formula, case, theory, remark, result
amorphous InGaZnO_x (In/Ga/Zn molar ratio 1/3/2), "Ga atom (bonded to 4 O at 1.79 to 1.91 Å), pristine, quenched model 1", LAK on r²SCAN geometries, such values missed their lab check; a learned potential made the glass, ⁷¹Ga quadrupole coupling C_Q (eQV_zz/h) 16.8 MHz
amorphous Ga2O3, "Ga atom (bonded to 4 O; 3.84 Å from the defect) at interstitial H (charge +1; as a hydroxyl; nearest metals Ga at 2.3 Å, Ga at 2.6 Å, Ga at 2.7 Å, Ga at 2.8 Å and Ga at 2.9 Å)", r2SCAN, such values missed their lab check; a learned potential made the glass; includes a lasting rearrangement of the glass, ⁷¹Ga quadrupole coupling C_Q (eQV_zz/h) -21.1 MHz; η (EFG) 0.33